crystal, space group, theory, result
Rh4La2GeAs3, P-4m2, r²SCAN, quadrupole coupling size (Ge) 44.2 MHz; highest NQR line (Ge) 7.36 MHz
Pd5LaSrGe2, P4/mmm, r²SCAN, quadrupole coupling size (La) 32.4 MHz; highest NQR line (La) 6.95 MHz; field gradient Vzz (Ge) 8.13 ×10²¹ V/m²; field gradient's asymmetry (Ge) 0.00; quadrupole coupling size (Ge) 38.5 MHz; highest NQR line (Ge) 6.42 MHz